low-density a-InGaZnO4 model with ρ = 5.24 g·cm⁻³, Zn atom (bonded to 4 O; 2.57 Å from the defect) at interstitial H (charge +1; as a hydroxyl; nearest metals Zn at 2.5 Å, Zn at 2.6 Å, Zn at 2.6 Å, In at 2.7 Å and In at 3.2 Å) | LAK on r²SCAN geometries (remark: such values missed their lab check; a learned potential made the glass; includes a lasting rearrangement of the glass) | ⁶⁷Zn quadrupole coupling constant (C_Q) -22.4 MHz